r2SCAN+rVV10 gives a (110)-oriented surface of Ca$_5$In$_2$Sb$_6$ [Pbam, No. 55] an E$_{surf}$ of 0.68 J m⁻².

DFT (r2SCAN) gives the (11-1) surface of Mg7Zn16SnS24 [Pm] an E$_{surf}$ of 0.44 J m⁻².

DFT (r2SCAN) predicts that the (01-12) surface of Fe4Ni [R-3m] has an E$_{surf}$ of 2.45 J m⁻².

r2SCAN+rVV10 predicts that a (20$\bar{1}$)-oriented surface of YCu$_2$Te$_3$ [C2/m, No. 12] has an E$_{surf}$ of 0.35 J m⁻².

r2SCAN+rVV10 gives a (010)-oriented surface of Bi$_3$Te [Pmm2, No. 25] an E$_{surf}$ of 0.40 J m⁻².

r2SCAN+rVV10 predicts that the (100) surface of CuMnO2 [C2/m] has an E$_{surf}$ of 0.59 J m⁻².

DFT (r2SCAN) predicts that a (001)-oriented surface of RbNbSBr$_4$ [P4/n, No. 85] has an E$_{surf}$ of 0.08 J m⁻².

DFT (r2SCAN) predicts that a (311)-oriented surface of Hg$_{27}$TeS$_{26}$ [F$\bar{4}$3m, No. 216] has an E$_{surf}$ of 0.40 J m⁻².

DFT (r2SCAN) gives a (110)-oriented surface of FeNi$_5$Al$_2$ [Cmmm, No. 65] an E$_{surf}$ of 2.39 J m⁻².

r2SCAN+rVV10 predicts that a (11$\bar{2}$0)-oriented surface of AgBi$_3$Te$_5$ [P3m1, No. 156] has an E$_{surf}$ of 0.55 J m⁻².

r2SCAN+rVV10 gives a (100)-oriented surface of Hf$_2$NbGe$_2$ [P4/mbm, No. 127] an E$_{surf}$ of 2.45 J m⁻².

DFT (r2SCAN) predicts that a (001)-oriented surface of Ti$_2$AuAl [P4/mmm, No. 123] has an E$_{surf}$ of 2.18 J m⁻².

DFT (r2SCAN) predicts that a (20$\bar{2}$5)-oriented surface of Pr$_2$NiIr$_3$ [R$\bar{3}$m, No. 166] (without spin polarization) has an E$_{surf}$ of 1.67 J m⁻².

r2SCAN+rVV10 gives a (10$\bar{2}$)-oriented surface of Ag$_4$TeSe$_2$ [P1, No. 1] (remark: may be polar) an E$_{surf}$ of 0.49 J m⁻².

DFT (r2SCAN) predicts that the (111) surface of RbPd4S2 [P42/mnm] has an E$_{surf}$ of 0.63 J m⁻².

DFT (r2SCAN) predicts that the (021) surface of Mg15ZrSi16O48 [Cmm2] (remark: may be polar) has an E$_{surf}$ of 1.03 J m⁻².

DFT (r2SCAN) gives a (210)-oriented surface of BaSi$_2$ [P4$_3$32, No. 212] an E$_{surf}$ of 0.72 J m⁻².

DFT (r2SCAN) predicts that a (0001)-oriented surface of Cu$_7$Si [P$\bar{6}$m2, No. 187] has an E$_{surf}$ of 1.45 J m⁻².

DFT (r2SCAN) predicts that the (112) surface of Mn6AlGe [C2/m] has an E$_{surf}$ of 1.45 J m⁻².

DFT (r2SCAN) predicts that the (112) surface of ScCo2GeC [Cmcm] (no spin) has an E$_{surf}$ of 1.75 J m⁻².

r2SCAN+rVV10 gives a (10$\bar{1}$3)-oriented surface of GeSiTe$_3$ [P$\bar{3}$1m, No. 162] an E$_{surf}$ of 0.26 J m⁻².

DFT (r2SCAN) predicts that a (0001)-oriented surface of Ba$_2$LaPd$_9$ [R$\bar{3}$m, No. 166] has an E$_{surf}$ of 0.77 J m⁻².

DFT (r2SCAN) gives a (101)-oriented surface of Ag$_8$BiGa$_7$Se$_8$S$_8$ [P1, No. 1] an E$_{surf}$ of 0.33 J m⁻².

DFT (r2SCAN) gives a (110)-oriented surface of Ag$_2$Ga$_2$TeSe$_3$ [C2, No. 5] an E$_{surf}$ of 0.34 J m⁻².